Calculated properties

Calculations on an atomically thin sheet of ReMo$_4$S$_8$Se$_2$ [Cm, no. 8] (1 ML) with r2SCAN+D3(BJ)+SOC (remark: doubtful: it includes the strain energy of another functional's geometry) yield a formation energy of -0.79 eV/atom.
With r2SCAN meta-GGA, we obtain for Pt substituting for Ge in stannite Cu2ZnGeS4 [I-42m] (1 in 4) a lattice constant a of 5.324 Å, a lattice constant c of 10.46 Å, a mean distance from the doped site to its 4 nearest neighbours of 2.309 Å and a change in volume per atom of 0.084 %.
With HISS, we obtain for HfSnO4 [Cmmm] a bulk modulus of 236 GPa.
With r2SCAN meta-GGA, we obtain for Ca substituting for Mg (next to 2 Au, 4 Mg and 6 Pt) in Mg6Pt5Au [P2/m] (1 in 12) a lattice constant a of 4.676 Å, a lattice constant b of 6.014 Å, a lattice constant c of 6.973 Å, a mean distance from the doped site to its 12 nearest neighbours of 2.915 Å and a change in volume per atom of 2.622 %.
Calculations on a (10-10) slab of magnesium rhodium aluminum silicide (Mg$_{3}$RhAl$_{3}$Si$_{2}$) [No. 189] (17.4 Å thick) with DFT-LDA yield a density of states within about 0.2 eV of the Fermi level of 0.341 states/eV per atom.
Calculations on a (100) slab of Mg-Ag-Cu compound Mg$_{4}$AgCu [No. 97] (9.7 Å thick) with HSE06 hybrid DFT yield a theoretical band gap of 0.00 eV.
With r2SCAN meta-GGA, we obtain for the (100) MgGa$_{2}$GeN$_{4}$ surface [No. 121] (6.9 Å thick) a surface energy of 3.33 J/m2.
With BEEF-vdW, we obtain for Sr2CoReO6 [P21/c] (remark: not the ground state; doubtful: it includes the strain energy of another functional's geometry) a formation energy of -2.10 eV/atom.
Calculations on the Ag-Cu compound Ag$_{2}$Cu$_{3}$ [No. 123] with r2SCAN meta-GGA yield a volume of 13.8 Å³/atom.
Calculations on the Ir-Co-Ga compound IrCoGa$_{2}$ [No. 123] with r2SCAN+rVV10 yield a density of states within about 0.2 eV of the Fermi level of 0.282 states/eV per atom, a mean Fermi velocity of 6.058 10⁵ m/s, a spin polarisation near the Fermi level of 26.95 % and a largest spin moment on one atom of 0.802 μB.
With r2SCAN meta-GGA, we obtain for a (110) slab of nickel tin antimonide (NiSnSb) [No. 31] (8.7 Å thick) a theoretical band gap of 0.00 eV.
Calculations on a neutral $\mathrm{V_{K}}$ center in potassium magnesium tin telluride (K$_{2}$MgSnTe$_{4}$) [No. 121] (relative to the pure elements, supercell of 32 atoms) with r2SCAN meta-GGA yield a formation energy of 3.14 eV.
With r2SCAN meta-GGA, we obtain for the (100) surface of LaZnNiGe2 [I-4m2] (4.1 Å film) a surface energy of 1.25 J/m2.
With GGA-PBEsol, we obtain for the (001) surface of YZn2Sn2 [Cmcm] (4.3 Å film) a theoretical band gap of 0.00 eV.
Calculations on a (100) slab of Ba-Cu-Ga compound BaCuGa$_{3}$ [No. 107] (4.4 Å thick) with GGA-PBEsol yield a work function of 3.42 eV.
Calculations on Pb$_{5}$ZnS$_{5}$Te [No. 8] with r2SCAN meta-GGA yield a lattice constant a of 24.24 Å, a lattice constant b of 4.223 Å and a lattice constant c of 6.800 Å.